Computed values

| Crystal | Symmetry | Method | Result |
|---|---|---|---|
| Ca2YSe3 (calcium yttrium selenide) | #164 | HISS | elastic constant C33 105.4 GPa; elastic constant C44 51.63 GPa; Hill-averaged Poisson ratio 0.227; longitudinal sound speed in the polycrystalline material 5.118 km s⁻¹; polycrystalline transverse sound velocity 3.040 km s⁻¹; Debye temperature from elastic wave velocities 342.6 K |
| Zn2Fe3Ge (zinc iron germanide) | #166 | PBEsol | net spin moment 0.95 μB per atom |